Simulation summary

Crystal, Space group, Case, Functional, Remark, Result, experimental value
Hf3RuPd2, -, "(110)-oriented slab, approximately 9 Å thick", BEEF-vdW, -, work function 4.19 eV, -
cubic perovskite SrFeO3, Pm-3m, "Hf_Fe, 1/7 substitution", PBEsol, -, density of electronic states g(E) within roughly 0.4 eV on either side of the Fermi level 0.245 states/eV per atom; spin polarization around the Fermi energy -32.58 %; total spin magnetic moment of the cell 19.86 μ_B; largest atomic spin magnetic moment 2.607 μ_B, -
In5P2Sb3, Immm, -, SevenNet-l3i5 (machine-learned potential), -, lowest zone-center optical phonon frequency (negative if imaginary) -44.75 1/cm, -
LaCoPoO6, P312, -, optPBE-vdW, -, electron effective mass m* 1.35 mₑ, -
3R-AgInO2, -, "Sc_In, 1/7 substitution", PBEsol, -, ΔE_sub -4.73 eV, -
Fe5Al4Si, P4/mmm, -, LDA+SOC, -, net magnetic moment μ 0.20 μB/atom, -
Sr3Ni3Ga4(11-20) slab, R3m, film thickness 15.4 Å, HSE06, -, work function 2.92 eV, -
Sr6SeTe5(010) slab, C2/m, film thickness 20.8 Å, EV93, -, electron affinity 2.17 eV, -
HfPt2, I4/mmm, -, PBEsol, -, volume 16.9 A^3/atom, -
La2Sb(100) slab, I4/mmm, film thickness 9.1 Å, PBEsol, -, calculated band gap 0.00 eV, "bulk La2Sb (I4/mmm): band gap 0 eV (a metal, no gap)"
InGaAs2(11-20) slab, R-3m, film thickness 7.7 Å, r2SCAN, -, density of electronic states g(E) within roughly 0.2 eV on either side of the Fermi level 0.241 states/eV per atom, -
TiRuAl2, F-43m, "Zr_Ti, 1/16 substitution", r2SCAN, -, ΔE_sub 0.38 eV, -
Nb3W, R-3m, "V_W (q = 0), in the niobium-rich limit, using a cell of 32 atoms", LDA, doubtful: it includes the strain energy of another functional's geometry, defect formation energy 3.67 eV, -
Cs2SrZn2S4(010) slab, C2/m, film thickness 8.1 Å, optB88-vdW, -, electron affinity 2.87 eV, -
BaSiTe3, P-1, -, HSE06, -, cell length a 5.843 Å; lattice parameter b 8.156 Å; c-axis lattice parameter 8.184 Å; density 4.803 g/cm³; average nearest-neighbor distance 2.702 Å; shortest interatomic contact 2.476 Å, -
MgRh4Al3, P4/mmm, "neutral He interstitial, 32-atom cell, from the pure elements", r2SCAN+SOC, -, defect formation energy 5.09 eV, -
Pd7SeTe8, Cm, far pair, r2SCAN+SOC, -, density of electronic states g(E) within roughly 0.4 eV on either side of the Fermi level 0.538 states/eV per atom, -
ScNiGa2(010) slab, Cmcm, film thickness 4.7 Å, PBEsol, -, work function 3.74 eV, -
AuCuIn2Te4, I-42m, "Pb_Au, 1/5 substitution", PBEsol, doubtful, ΔE_sub 0.45 eV, -
Sc3InAl2N6, Pm, -, evGW@r2SCAN, -, calculated largest energy gap near the Fermi level 2.594 eV; calculated E_LUMO − E_HOMO 2.594 eV, -
NbReS2Te2, Imm2, -, PBEsol, without LO-TO splitting, ω_max(Γ) 430 1/cm, -
Ni5Ru3, Amm2, -, r2SCAN, -, density 10.59 g/cm³; average nearest-neighbor distance 2.504 Å; cell length a 4.125 Å; lattice parameter b 5.140 Å; c-axis lattice parameter 8.823 Å; mean nearest-neighbour (NN) distance of ruthenium for a coordination number of 12 2.553 Å, -
PdAu12Ag3, P4/mmm, "V_Au (q = 0) (site 5 of 5), 32 atoms per supercell", HSE12s, -, density of electronic states g(E) within roughly 0.4 eV on either side of the Fermi level 0.246 states/eV per atom, -
Zr3MoRu2Si3(010) slab, Amm2, film thickness 11.8 Å, r2SCAN, -, density of electronic states g(E) within roughly 0.2 eV on either side of the Fermi level 0.579 states/eV per atom, -